Within DFT (r2SCAN), KLa4SiTe4 (R-3m, No. 166) is found to have a magnetic moment of 0.00 μB per atom. IrZnAl2 (P4/mmm, No. 123) was studied in r2SCAN+rVV10, where its density equals 9.05 g/cm³, its cohesive energy equals 4.61 eV atom⁻¹ and its total DOS at the Fermi energy equals 0.251 per eV per atom. Within DFT (r2SCAN), Mg2Al2Ge2O9 (P-3c1) is found to have a bulk modulus B of 200 GPa. Ti4Pb2C2O (P-3m1, No. 164) was studied in DFT (r2SCAN), where its atomic volume equals 15.2 Å³/atom. Mg3WN4 (Pnma, No. 62) was studied in DFT (r2SCAN), where its bulk modulus B equals 120 GPa. Within DFT (r2SCAN), the (210) surface of RhIrSb (Pnma) is found to have a surface energy γ of 1.23 J/m². SrSnGe (Pnma, No. 62) was studied in r2SCAN+rVV10, where its shear elastic modulus equals 17 GPa and its Young's modulus equals 43 GPa. Within DFT (r2SCAN), Pd29Tl7 (Pmm2) is found to have a density of 12.86 g/cm³, an E_hull (compound itself excluded from the hull) of 28 meV atom⁻¹, a cohesive energy of 3.87 eV atom⁻¹ and a total DOS at the Fermi energy of 0.79 per eV per atom. ordered In0.5GaAl0.5O3 (P2_1/m, No. 11) was studied in DFT (r2SCAN), where its density equals 5.64 g/cm³, its E_hull (compound itself excluded from the hull) equals 29 meV atom⁻¹ and its cohesive energy equals 5.18 eV atom⁻¹. Ti3C2Bi2 (R-3m, No. 166) was studied in r2SCAN+D4, where its magnetic moment equals 0.00 μB per atom. Within HSE06, as a correction to r2SCAN+rVV10, the (001) face of WBS4 (P2_1, No. 4) (against: water) is found to have an E_vac − E_VBM (HSE06) of 5.87 eV and an electron affinity (EA) from the HSE06 hybrid functional of 3.42 eV. The (103) face of CaPd2Ga2 (I4/mmm, No. 139) was studied in DFT-PBEsol, where its surface energy γ equals 1.08 J/m².